Simulation summary

formula & space group & system & functional & result \\
\hline
rhombohedral Zr$_{5}$Al$_{2}$C$_{3}$ & R-3m & - & DFT (PBE) & density 5.464 g/cm³; average distance from each atom to its closest neighbor 2.444 Å; unit-cell edge length a 3.332 Å; unit-cell edge length c 51.79 Å; mean radius of the first coordination shell around the zirconium site 2.316 Å \\
orthorhombic SnGeTe$_{2}$ & Imma & - & DFT (PBEsol) & density 6.515 g/cm³; average distance from each atom to its closest neighbor 3.015 Å; unit-cell edge length a 8.628 Å; unit cell dimension b 12.21 Å; unit-cell edge length c 8.642 Å \\
monoclinic Co$_{8}$Si$_{3}$Ge & Pm & spins alternating (010) planes & DFT (PBE) & density 8.025 g/cm³; average distance from each atom to its closest neighbor 2.318 Å \\
orthorhombic VSi & Cmmm & - & DFT-LDA & density 5.299 g/cm³; average distance from each atom to its closest neighbor 2.447 Å; unit-cell edge length a 3.207 Å; unit cell dimension b 4.178 Å; unit-cell edge length c 3.696 Å; mean distance d$_{avg}$ of the 12 nearest atoms from the V site 2.623 Å \\
orthorhombic HfNbVMoO$_{8}$ & Pmmm & - & DFT (PBEsol) & density 6.662 g/cm³; average distance from each atom to its closest neighbor 1.991 Å; unit-cell edge length a 3.104 Å; unit cell dimension b 6.616 Å; unit-cell edge length c 6.631 Å; mean distance d$_{avg}$ of the 6 nearest atoms from the Mo site 1.990 Å \\
tetragonal ZrPb$_{4}$Ge$_{5}$ & I-4 & - & r2SCAN meta-GGA & density 6.778 g/cm³; average distance from each atom to its closest neighbor 2.708 Å; unit-cell edge length a 9.980 Å; unit-cell edge length c 6.312 Å; mean distance d$_{avg}$ of the 4 nearest atoms from the Zr site 2.670 Å \\
trigonal PbSi$_{7}$C$_{8}$ & P3m1 & - & r2SCAN meta-GGA & density 4.633 g/cm³; average distance from each atom to its closest neighbor 1.898 Å; unit-cell edge length a 3.150 Å; unit-cell edge length c 20.85 Å; mean distance d$_{avg}$ of the 4 nearest atoms from the Pb site 2.163 Å \\
orthorhombic CdZnSnO$_{4}$ & Imma & - & DFT (PBEsol) & density 6.704 g/cm³; average distance from each atom to its closest neighbor 2.051 Å; unit-cell edge length a 6.158 Å; unit cell dimension b 6.402 Å; unit-cell edge length c 9.061 Å; mean distance d$_{avg}$ of the 6 nearest atoms from the Sn site 2.110 Å \\